1. reaction CoCp(CO)2* → Co(CO)2* + (Cp)* on Si-terminated CoSi2(111) precovered with 3.4 (Cp) per nm², 1.49 nm² cell: optB88-vdW//rev-vdW-DF2 (remark: the same calculation in rev-vdW-DF2 missed its lab check on clean surfaces' barriers; the barrier may be far too high, as the path may not begin at the reactant's lowest pose; the layer rearranges into a higher form than its reference, and a lower one may exist; the search may have missed a lower arrangement of the layer; DFT didn't follow the whole path) activation energy from the adsorbed reactant 1.79 eV, energy of the activated complex relative to the reactant in the gas phase 0.95 eV
2. H loss from Si2H6* to give SiH3SiH2* and H* on the Si-terminated (110) facet of Mo3Si already carrying 8.9 Cl adatoms per nm², 1.35 nm² cell: rev-vdW-DF2 (remark: this method missed its lab check on clean surfaces' barriers; the layer rearranges into a higher form than its reference, and a lower one may exist; no saddle, and the path may rise further) energy of the highest point on the proposed reaction path with respect to the isolated adsorbed products 0.46 eV, apparent activation energy along the proposed path, relative to the reactant in the gas phase 0.76 eV
3. the reaction Al(N(CH3)2)2* → Al(N(CH3)2)* + N(CH3)2* on Al-terminated Ni2Al3(10-11): optB88-vdW//rev-vdW-DF2 (remark: this method puts whole depositions too far uphill) Δ_rE for separately adsorbed species -0.11 eV
4. hydroxylated w-ZnO(0001) with a bridging OH coverage of 5.6 nm⁻², N atom (bonded to 2 C and Si, and to Zn of the surface; one of 2 alike) of intact adsorbed SiMe2(NMe2)2, coverage 0.92 per nm²: r2SCAN ΔSCF on r2SCAN+rVV10 geometries (remark: its lab check passed, but had no case like this; the slab has an unscreened polarization field; the slab's own field lowers the top's lines by roughly 0.2 eV against the substrate's; a bond of the surface opens) N 1s binding energy (referenced to the vacuum level of the adsorbate-free surface, calibrated to one measured line) 402.30 eV